Calculated properties

crystal	system	functional	remark	maximum total electron-impact ionization cross section [Å²]	electron energy at which the ionization cross section peaks [eV]
gaseous Sc(allyl)3	name: tris(allyl)scandium	binary-encounter-Bethe (BEB) theory on G0W0 levels//ωB97X-D3(BJ)	not checked against measurements	29.5	70
gaseous TaBr5	name: tantalum pentabromide	binary-encounter-Bethe (BEB) theory on G0W0 levels//ωB97X-D3(BJ)	not checked against measurements	26.0	61